{"compound": "indium monosulfide", "system": "two-dimensional structure, +1.5% in-plane uniaxial strain perpendicular to the shortest lattice vector", "method": "LDA", "remark": "doubtful", "hole eff. mass (directional harmonic avg.) [m_e]": 3.200}
{"compound": "boron nitride", "space_group": "Fmm2, No. 42", "system": "-2.4% [100] uniaxial strain", "method": "LDA (VWN)", "hole eff. mass (directional harmonic avg.) [m_e]": 0.884}